DFT results

Task: estimate the HISS result for substitutional As on the Si site near the Si3N4 surface covered with SiO2 (1.1 Å deep in the a-SiO2 layer measured from interface 2, bonded to 1 N and 3 O) (remark: one site in one model; shallow levels aren't counted).
Answer: stable charge with the Fermi level at the VBM of amorphous Si3N4 1 e and stable charge with the Fermi level at the CBM of amorphous Si3N4 -1 e